Calculated properties

formula, case, theory, remark, ¹⁷O QCC (C_Q) [MHz], quadrupolar asymmetry
a-InGaZnO4, "O atom (of a hydroxyl; neighbours Ga at 2.02 Å (which has 5 O), In at 2.28 Å (6 O), In at 2.33 Å (5 O); H at 0.983 Å; 0.98 Å from the defect) at interstitial H (charge +1; as a hydroxyl; nearest metals In at 2.5 Å, In at 2.7 Å, In at 2.7 Å, Ga at 2.7 Å and Ga at 2.8 Å)", HSE06 on r2SCAN geometries, such values missed their lab check; a learned potential made the glass, -5.05, 0.58